DFT results

When Si substituting for Ga in Na3GaI4 (I4/mmm) (1 in 4) is calculated with PBEsol, the substitution energy is 2.5 eV.
We ran vdW-DF-cx on a thin film exposing the (001) face of NiCu (~8 Å thick ({10-11} of the parent hexagonal lattice), outermost Cu replaced by Pt) and found that its net magnetization is 0.2 μ_B/atom.
We ran rev-vdW-DF2 on Cd(Ca) in tetragonal Ca6YSe8 (I4/mmm, tetragonal) (1-in-12 replacement) and found that its density of states N(E) averaged over approximately E_F ± 0.4 eV is 0.407 states/eV per atom.
We ran BEEF-vdW on the (10-10) surface of PdNiSn2 (P-3m1) (3.5 Å film) and found that its density of states N(E) averaged over approximately E_F ± 0.2 eV is 0.691 states/eV per atom.
When Mo substituting for Ta (site 2 of 4) in Ta4Nb4AsP7 (Cm) (1 in 8) is calculated with r2SCAN, the substitution energy is 0.8 eV.
When the (10-10) surface of Hf3RhAu2Al3 (P-62m) (17.3 Å film) is calculated with r2SCAN, the work function Φ is 3.7 eV.
When the (110) surface of cubic TaRu2In (Fm-3m, cubic) (film thickness 8.9 Å) is calculated with WC, the work function Φ is 4.6 eV.
When hexagonal ScAgZn4 (P63mc, hexagonal) is calculated with PET-OMat-S (machine-learned potential), the VRH shear modulus G is 23.30 GPa, the E_VRH is 63.66 GPa, the highest zone-center phonon frequency of the computed cell is 271.3 cm-1, the excess enthalpy over a mechanical mixture of P63/mmc ScZn2 and P63/mmc AgZn2 is -9.516 meV per atom, the Hill-averaged Poisson ratio is 0.366 and the longitudinal acoustic velocity (polycrystalline average) is 3.971 km/s.